First-principles data

Ti4NiRh (space group P4/mmm) / r2SCAN / mean interband ε2 from 800 to 2500 nm 43